{"formula": "cubic PdSbF6", "sg": "Fm-3m", "case": "neutral interstitial palladium (Pd(i)), 32-atom host supercell, chemical potentials taken from the elemental phases", "xc": "PET-MAD-S 1.6 (machine-learned potential)", "formation energy [eV]": 2.36}
{"formula": "triclinic Rh2CrSe4", "sg": "P-1", "case": "neutral rhodium monovacancy (V(Rh)), 28-atom host supercell, chemical potentials taken from the elemental phases", "xc": "vdW-DF-C09", "remark": "doubtful: it includes the strain energy of another functional's geometry", "formation energy [eV]": 0.23}
{"formula": "tetragonal Pd2Ta3", "sg": "I4/mmm", "case": "neutral tantalum monovacancy (V(Ta)) (next to 2 Pd and 12 Ta), Pd-rich case, periodic cell with 25 atoms", "xc": "DFT (PBEsol)", "formation energy [eV]": 2.78}
{"formula": "monoclinic GaIn3Se2S2", "sg": "Cm", "case": "neutral indium monovacancy (V(In)) (next to 1 In, 2 S and 1 Se), 24-atom host supercell, chemical potentials taken from the elemental phases", "xc": "r2SCAN+D3(BJ)-ATM", "remark": "doubtful: it includes the strain energy of another functional's geometry", "formation energy [eV]": 3.81}
{"formula": "hexagonal AlRuTi6C4", "sg": "P-6m2", "case": "neutral carbon monovacancy (V(C)) (site 2 of 2), 48-atom host supercell, chemical potentials taken from the elemental phases", "xc": "DFT (r2SCAN)", "formation energy [eV]": 1.99}
{"formula": "monoclinic In9Ag2Sr3", "sg": "C2/m", "case": "neutral interstitial indium (In(i)), 28-atom host supercell, chemical potentials taken from the elemental phases", "xc": "DFT (r2SCAN)", "formation energy [eV]": 1.40}
{"formula": "trigonal GaIn2Sc3N6", "sg": "P-3m1", "case": "neutral oxygen interstitial defect (O(i)), 36-atom host supercell, chemical potentials taken from the elemental phases", "xc": "r2SCAN+D3(BJ)", "formation energy [eV]": 0.05}
{"formula": "monoclinic In2CdS2Se2", "sg": "C2", "case": "neutral indium monovacancy (V(In)) (site 1 of 2), 35-atom host supercell, chemical potentials taken from the elemental phases", "xc": "SCAN+rVV10", "remark": "doubtful: it includes the strain energy of another functional's geometry", "formation energy [eV]": 5.34}